Computed values

Ga3Au (Pm-3n)
functional: GGA-PBE
formation energy: -0.04 eV per atom

Sn2AuCu5 (Amm2)
functional: GGA-PBE
density of states within about 0.2 eV of the Fermi level: 0.270 states/eV per atom

GeP2Se4 (I-4m2)
functional: MACE-MPA-0 (machine-learned potential)
remark: without LO-TO splitting
highest zone-center phonon frequency: 211 cm⁻¹

wurtzite InN (P63mc)
functional: GGA-PBEsol
lowest optical phonon at the zone centre (negative if imaginary): 75.74 cm⁻¹

Al3BN4 (Cmc2_1)
functional: r²SCAN
volume: 9.2 Å³ per atom

AsF5 (I4/m), under biaxial strain of +1.6% in the (001) plane
functional: PBE0@PBE
theoretical smallest direct gap: 6.970 eV

ordered AlP0.5Sb0.5 (P3m1)
functional: PBEsol+D3
mean electron effective mass: 0.16 electron masses

FeSe, sheet, +1.5% biaxial strain in its plane
functional: MACE-MPA-0 (machine-learned potential)
remark: without LO-TO splitting
highest zone-center phonon frequency: 272 cm⁻¹